## a-In–Ga–Zn–O with cation ratio In:Ga:Zn = 2:1:1, In atom (bonded to 5 O; 3.52 Å from the defect) at an O vacancy holding two H (charge 0; as two H on metals; the missing O was bonded to 1 In, 1 Ga and 1 Zn; nearest metals Zn at 1.5 Å, Ga at 2.0 Å, In at 2.2 Å, Ga at 2.8 Å and Zn at 3.7 Å)
DFT-r2SCAN results
remark: not checked against measurements; a learned potential made the glass; with the core hole its sign may differ
initial-state In 1s binding energy relative to the average for indium in the defect-free film: -0.16 eV
change in the atom's initial-state In 1s binding energy on introducing the defect: -0.40 eV

## InGaZnO4 (amorphous), In atom (bonded to 6 O; 3.62 Å from the defect) at an O vacancy holding one H (charge +1; as H on metal; the missing O was bonded to 2 Ga and 1 Zn; nearest metals Ga at 1.8 Å, Zn at 2.0 Å, Ga at 2.8 Å, Zn at 3.2 Å and In at 3.3 Å)
DFT-r2SCAN results
remark: not checked against measurements; a learned potential made the glass; without the cell's charged background, about 0.2 eV higher per unit of positive charge; with the core hole its sign may differ
initial-state In 1s binding energy relative to the average for indium in the defect-free film: 0.05 eV
change in the atom's initial-state In 1s binding energy on introducing the defect: 0.03 eV

## a-In–Ga–Zn–O with cation ratio In:Ga:Zn = 4:2:3, In atom (bonded to 5 O; 3.87 Å from the defect) at interstitial H (charge -1; as H on metal; nearest metals Zn at 1.8 Å, In at 1.9 Å, Zn at 3.0 Å, Zn at 3.1 Å and In at 3.2 Å)
DFT-r2SCAN results
remark: not checked against measurements; a learned potential made the glass; usually not the lowest form at this charge; without the cell's charged background, about 0.2 eV higher per unit of positive charge; with the core hole its sign may differ
initial-state In 1s binding energy relative to the average for indium in the defect-free film: -0.09 eV
change in the atom's initial-state In 1s binding energy on introducing the defect: -0.08 eV

## amorphous In-Ga-Zn oxide (In:Ga:Zn = 3:1:2), In atom (bonded to 5 O; to 4 O without the defect; 3.39 Å from the defect) at an O vacancy (charge +2; the missing O was bonded to 1 In, 1 Ga and 2 Zn; nearest metals Zn at 2.6 Å, Zn at 2.9 Å, Ga at 3.1 Å, In at 3.1 Å and In at 3.4 Å)
DFT-r2SCAN results
remark: not checked against measurements; a learned potential made the glass; includes a lasting rearrangement of the glass; without the cell's charged background, about 0.2 eV higher per unit of positive charge; with the core hole its sign may differ
initial-state In 1s binding energy relative to the average for indium in the defect-free film: 0.11 eV
change in the atom's initial-state In 1s binding energy on introducing the defect: 0.03 eV

## a-In–Ga–Zn–O with cation ratio In:Ga:Zn = 10:1:1, In atom (bonded to 5 O; 3.58 Å from the defect) at interstitial H (charge -1; as a hydroxyl; nearest metals In at 2.6 Å, Ga at 2.6 Å, Ga at 2.8 Å, In at 2.8 Å and In at 3.1 Å)
DFT-r2SCAN results
remark: not checked against measurements; a learned potential made the glass; it may ionize in a larger cell; metals trap two of the electrons, and in HSE06 such forms are almost never as stable as charge +1; includes a lasting rearrangement of the glass; without the cell's charged background, about 0.2 eV higher per unit of positive charge; with the core hole its sign may differ
initial-state In 1s binding energy relative to the average for indium in the defect-free film: 0.03 eV
change in the atom's initial-state In 1s binding energy on introducing the defect: 0.11 eV

## In2O3 (amorphous), In atom (neighbours O at 2.05, 2.13, 2.16, 2.17 and 2.37 Å; H at 1.93 Å; nearest metal In at 3.03 Å; 1.93 Å from the defect) at interstitial H (charge -1; as H on metal; nearest metals In at 1.9 Å, In at 2.0 Å, In at 2.9 Å, In at 3.0 Å and In at 3.2 Å)
DFT-r2SCAN results
remark: not checked against measurements; a learned potential made the glass; usually not the lowest form at this charge; without the cell's charged background, about 0.2 eV higher per unit of positive charge; with the core hole its sign may differ
initial-state In 1s binding energy relative to the average for indium in the defect-free film: -0.43 eV
change in the atom's initial-state In 1s binding energy on introducing the defect: -0.13 eV

## a-InZnO (In:Zn = 1:3), In atom (bonded to 5 O; 3.26 Å from the defect) at interstitial H (charge +1; as a hydroxyl; nearest metals Zn at 2.4 Å, Zn at 2.4 Å, Zn at 2.5 Å, Zn at 2.9 Å and Zn at 2.9 Å)
DFT-r2SCAN results
remark: not checked against measurements; a learned potential made the glass; without the cell's charged background, about 0.2 eV higher per unit of positive charge; with the core hole its sign may differ
initial-state In 1s binding energy relative to the average for indium in the defect-free film: 0.25 eV
change in the atom's initial-state In 1s binding energy on introducing the defect: 0.08 eV

## a-InGaO (In:Ga = 3:1), In atom (bonded to 6 O; to 5 O without the defect; 2.79 Å from the defect) at interstitial H (charge +1; as a hydroxyl; nearest metals Ga at 2.3 Å, In at 2.6 Å, In at 2.8 Å, In at 3.0 Å and In at 3.0 Å)
DFT-r2SCAN results
remark: not checked against measurements; a learned potential made the glass; without the cell's charged background, about 0.2 eV higher per unit of positive charge; with the core hole its sign may differ
initial-state In 1s binding energy relative to the average for indium in the defect-free film: 0.14 eV
change in the atom's initial-state In 1s binding energy on introducing the defect: 0.15 eV

## a-In–Ga–Zn–O with cation ratio In:Ga:Zn = 1:3:2, In atom (bonded to 4 O and 1 H; to 5 O without the defect; 2.00 Å from the defect) at an O vacancy holding one H (charge +1; as H on metal; the missing O was bonded to 1 In and 2 Ga; nearest metals Ga at 1.8 Å, In at 2.1 Å, Ga at 2.8 Å, Ga at 3.2 Å and Ga at 3.2 Å)
DFT-r2SCAN results
remark: not checked against measurements; a learned potential made the glass; without the cell's charged background, about 0.2 eV higher per unit of positive charge; with the core hole its sign may differ
initial-state In 1s binding energy relative to the average for indium in the defect-free film: 0.77 eV
change in the atom's initial-state In 1s binding energy on introducing the defect: 0.33 eV

## a-InGaO (In:Ga = 1:1), In atom (bonded to 5 O; to 6 O without the defect; 3.96 Å from the defect) at interstitial H (charge -1; as a hydroxyl; nearest metals Ga at 2.5 Å, In at 2.7 Å, Ga at 2.8 Å, In at 3.1 Å and Ga at 3.3 Å)
DFT-r2SCAN results
remark: not checked against measurements; a learned potential made the glass; it may ionize in a larger cell; metals trap two of the electrons, and in HSE06 such forms are almost never as stable as charge +1; includes a lasting rearrangement of the glass; without the cell's charged background, about 0.2 eV higher per unit of positive charge; with the core hole its sign may differ
initial-state In 1s binding energy relative to the average for indium in the defect-free film: -0.16 eV
change in the atom's initial-state In 1s binding energy on introducing the defect: 0.11 eV